Computed values

DFT (PBEsol) gives a 2-atom Ru cluster on Si(100)-(2×1), with one Cl on each dimer atom (lowest form found, including any reaction with the surface) (remark: the same calculation in r2SCAN+rVV10 missed its lab check; an atom lies within the surface; may include a change of the surface itself; includes the cost of raising sunken adatoms to the surface; it reacts with the surface, and a lower structure may well be missing) a cluster binding energy per atom vs. separated adatoms on the surface (positive = bound) of 0.40 eV.

r2SCAN+rVV10 predicts that non-polar orthorhombic (Pbcn) HfO2 with Ta on 12.5% of the cation sites and N on 6.25% of the anion sites (stress-free, one quasi-random Hf28Ta4O60N4 cell) (remark: not checked against measurements) has an energy relative to the polar o-phase (Pca2_1) of 51.2 meV per formula unit.

HSE06 hybrid DFT predicts that a Te substitutional on O (Te_O) in monoclinic ZrO₂ (O site in a shell of 3 Zr, mean radius 2.09 Å, charge states +2 and +1 with net moments of 0 μB and 1 μB respectively, the +1 state being metastable) (remark: it has rearranged away from the named sites; one charge is never the lowest (negative U); the host also self-traps holes; such energies were too low in their lab check) has a vertical emission energy for recombination of a valence band hole with the defect in charge state +1 of 1.83 eV and an optical ionization energy (vertical) for hole detrapping from charge +2 of 4.88 eV.

rev-vdW-DF2 predicts that Al(CH3CH(CH2)CH3)I adsorbed on Al-terminated γ-TiAl(110) (remark: some starts fell apart, so it may be short-lived) has a net QTAIM charge on the adsorbate of -0.58 e, a ΔΦ upon adsorption (1 adsorbate per 1.37 nm²) of 0.15 eV and a wavenumber of the stiffest harmonic adsorbate mode of 2992 1/cm.

scalar-relativistic ωB97M-V predicts that a neutral Na atom interacting with a neutral Lu atom in vacuum (lowest-lying state found, central collision (b = 0), energy in the centre-of-mass frame) (remark: not checked against measurements) has a classical turning point at 1000 eV of 0.520 Å and a classical turning point at 3000 eV of 0.3572 Å.

r2SCAN+rVV10//rev-vdW-DF2 gives C₂H₄/TiN(100) with mixed N/Ti termination (remark: the same calculation in rev-vdW-DF2 missed its lab check) an E_ad (negative = bound) of -0.54 eV and an E_form using CH₄ gas and H₂ gas as references of 2.08 eV.

r2SCAN meta-GGA predicts that CaF₂ (Fm-3m, no. 225) (CaF2-type, under pure shear stress on (111) along [11-2]) (remark: past the first instability in r2SCAN) has an ε_⊥ (normal to the slip plane) at shear strain γ = 28% of 0.5 %.

binary-encounter-Bethe (BEB) theory on Hartree-Fock orbitals with an ωB97M-V threshold gives gaseous MgCl(OSiMe3) (name: chloro(trimethylsiloxo)magnesium) (remark: not checked against measurements) a total EI cross section (70 eV) of 19.0 Å², a total EI cross section (100 eV) of 18.3 Å², a total EI cross section (200 eV) of 14.3 Å², a total EI cross section (500 eV) of 8.27 Å² and a total EI cross section (1000 eV) of 4.98 Å².

harmonic transition-state theory on r2SCAN+rVV10//rev-vdW-DF2 predicts that the reaction RuCp2* + H* → Ru(Cp)* + CpH* on Ru(0001) (remark: the same calculation in rev-vdW-DF2 missed its lab check on barriers; the path may rise further; only an estimate, as no saddle converged) has a lg(k_f/s⁻¹) at 200 °C, site-normalised, unit coverages of 0.8, a lg(k_f/s⁻¹) at 300 °C, site-normalised, unit coverages of 2.8, a lg(k_f/s⁻¹) at 400 °C, site-normalised, unit coverages of 4.2 and a log10 k_b (s⁻¹ per site, unit coverages) at 300 °C of -11.3.

rev-vdW-DF2//r2SCAN+rVV10 predicts that the reaction Co* + NMe3(g) → Co(NMe3)* at a top Co atom (originally bonded to 5 Cl) on CoCl₂ surface with (10-14) orientation (in-plane supercell area: 1.49 nm2) (remark: not checked against measurements) has a ΔE of ligand uptake of -1.04 eV.

HSE06 hybrid DFT predicts that the C–vacancy complex (C_O–Vac_O) in ordered Hf₀.₅Zr₀.₅O₂ (Pc, no. 7) (ordered alloy, ground-state structure in each charge state) (remark: its two charges lie on unlike sites or axes; not checked against measurements) has a (2+/0) charge transition level above the VBM of 2.96 eV, a shift per unit pressure of the (+2/0) defect level measured from the valence band edge, E_T − E_V of 1 meV/GPa and a pressure coefficient of E_C − ε(+2/0) of 10 meV/GPa.

rev-vdW-DF2 on r2SCAN+rVV10 geometries predicts that one N2 molecule in hydrogenated amorphous silicon carbonitride (SiCN:H) with 21% H (modelled as Si46N32C26H28) (at one cell's lowest site, centred 2.18 Å from the nearest atom of the undisturbed glass, closest contact N to H 2.21 Å) (remark: not checked against measurements; the glass is a bond-switching model; for the intact gas, which may also react with the glass) has an E(host + dissolved gas) − E(host) − E(free gas) of 0.25 eV.

r2SCAN+rVV10 predicts that adsorption structure of CHF₃ on bare, non-hydroxylated m-HfO₂(-111) (adsorbed without dissociation, 0.76/nm²) has a slab deformation energy of 0.07 eV, a ΔE_def of the adsorbate of 0.06 eV, an adsorbate-surface interaction energy relative to the deformed fragments of -0.89 eV, a nonlocal dispersion contribution to the adsorption energy of -0.25 eV, a change in zero-point vibrational energy on adsorption of 0.02 eV and a maximum adsorbate vibrational wavenumber (harmonic approximation) of 3036 1/cm.

r2SCAN+rVV10 predicts that a shorted capacitor of tetragonal (P4mm) BaTiO3 (001) between Rh(001) electrodes (16 cation planes thick, ending in TiO2 below and BaO above, fcc Rh strained to fit the film, abrupt single-domain model, polarized toward the top interface, at the interface that the polarization points toward) (remark: not checked against measurements) has an interfacial separation (outermost film cations to first electrode plane) of 3.11 Å, a buckling of the first electrode layer of 0.07 Å, an areal charge density σ of the nearer electrode half from Bader analysis of -1.45 e/nm², an average atoms-in-molecules (AIM) charge q(O) of the film's outermost oxygen of -1.23 e and a maximum protrusion of film oxygen beyond the film's outermost cations of -0.16 Å.

PBE0-D3(BJ)//ωB97X-D3(BJ) gives the gas-phase dissociative ionization e⁻ + ZnMe(OEt) → Zn(OEt)⁺ + CH3 + 2 e⁻ (remark: not checked against measurements) a 0 K thermochemical threshold energy of 11.28 eV.

rev-vdW-DF2 gives CF3CH2OH adsorbed on bare Cu(111) (coverage 1.14 per nm², intact) a minimum O-Cu distance between adsorbate O and surface Cu of 2.32 Å.